| formula | case | functional | remark | segregation energy from the sixth atomic layer to the top atomic layer (negative if favourable) [eV] | segregation energy from the sixth atomic layer to the second atomic layer (negative if favourable) [eV] | segregation energy from the sixth atomic layer to the third atomic layer (negative if favourable) [eV] | segregation energy from the sixth atomic layer to the fourth atomic layer (negative if favourable) [eV] |
|---|---|---|---|---|---|---|---|
| bare AlAs(110) surface | neutral Si atom on Al's site, periodic surface cell, 1.36 nm² | r²SCAN+rVV10 | this method missed its lab check | -0.84 | -0.46 | -0.37 | -0.24 |
| clean GaAs(110) | neutral Se atom on As's site, 1.35 nm² cell | rev-vdW-DF2//r²SCAN+rVV10 | r2SCAN+rVV10 missed its lab check; may include the trapping of the dopant's carrier | -0.78 | -0.36 | -0.24 | -0.18 |